[CrF(OH)(H2O)4]+ in aqueous media (octahedral, S = 3/2) was studied in B3LYP-D4/C-PCM with no outer waters, where its internuclear distance of the Cr–F bond equals 1.852 angstrom, its Cr–O distance to the hydroxido ligand equals 1.871 angstrom, its minimum Cr–O(H2O) bond distance equals 2.046 angstrom and its maximum Cr–O(water) bond length equals 2.093 angstrom.

aqueous [CrF2(H2O)3] (square pyramidal, quintet) was studied in B3LYP-D4/C-PCM with no outer waters, where its internuclear distance of the Cr–F bond equals 1.934 angstrom, its minimum Cr–O(H2O) bond distance equals 2.112 angstrom and its maximum Cr–O(water) bond length equals 2.447 angstrom.